Computed values

1. ScBiSe3 [No. 11]: DFT-PBEsol energy of formation -1.01 eV/atom
2. V3WSi2 [No. 42]: DFT-PBEsol bulk modulus 224 GPa
3. LaRu2GeP [No. 107]: BLYP density of states within about 0.2 eV of the Fermi level 0.452 states/eV per atom
4. AuCuGa2Te2Se2 [No. 5]: DFT (LDA) volume 25.4 Å³/atom
5. Na2Li2Zn2Se3S [No. 8]: DFT-r2SCAN static permittivity 9.9
6. Zr2Se [No. 194]: DFT (LDA) lowest optical phonon at the zone centre (negative if imaginary) 80.35 cm⁻¹
7. Pd4Ga [Cmmm], on the lattice of Pd4Si: DFT-PBEsol density of states within about 0.2 eV of the Fermi level 0.537 states/eV per atom
8. Rb2HfFBr5 [No. 107]: DFT-r2SCAN computed smallest direct gap 3.592 eV
9. Ta2TiC3 [I4/mmm]: PBEsol+DMFT computed band gap 0.00 eV
10. Cd2HgO3 [No. 166]: SevenNet-0 (machine-learned potential) elastic constant C44 5.07 GPa, Poisson's ratio (Hill average) 0.420
11. sodium tin trichloride [No. 161]: DFT-r2SCAN mean electron mass 1.11 m_e
12. Mg2Zn5Se2Te5 [R3m]: DFT-PBEsol computed band gap 0.58 eV
13. KMgAgTe2 [No. 119]: DFT-HSE06 computed band gap 2.19 eV
14. Rh10SnPb [No. 12], +1% axial strain in the [100] direction: DFT-r2SCAN density of states within about 0.4 eV of the Fermi level 1.190 states/eV per atom, energy relative to the unstrained cell 1.019 meV/atom, uniaxial stress, positive in tension 1.996 GPa
15. Y10PN [No. 10], +3% isotropic strain within the (001) plane: SG4 volume 29.1 Å³/atom
16. W5Cu [Cmmm]: DFT-HSE06 volume 15.4 Å³/atom
17. V2Mn3Al [Cmmm], +1.6% uniaxial strain along [100], other dimensions held: DFT-r2SCAN (remark: doubtful) computed band gap 0.00 eV
18. TiNb6In [Pm-3]: DFT-r2SCAN volume 18.3 Å³/atom
19. SrMg2P2O8 [No. 147]: PET-MAD-S 1.6 (machine-learned potential) elastic constant C44 26.22 GPa, Poisson's ratio (Hill average) 0.341, longitudinal speed of sound in a polycrystal 6.395 km/s, transverse speed of sound in a polycrystal 3.140 km/s, elastic Debye temperature 432.8 K
20. ZrMoS4 [No. 59], +3.6% axial strain in the [100] direction: GFN1-xTB (tight binding) (remark: doubtful: it relaxed to a cell whose proportions differ from the given one's by over 8%; without LO-TO splitting) top optical phonon 333 cm-1
21. Pb2IrBiO6 [R-3]: optB86b-vdW density of states within about 0.2 eV of the Fermi level 0.518 states/eV per atom
22. LaZrCo2Ga2 [No. 164]: MACE-MPA-0 (machine-learned potential) lowest optical phonon at the zone centre (negative if imaginary) 75.20 cm⁻¹
23. D019 MoIr3: WC computed band gap 0.00 eV
24. WSi [No. 129]: DFT (LDA) density of states within about 0.2 eV of the Fermi level 0.242 states/eV per atom, mean Fermi velocity 4.745 10⁵ m/s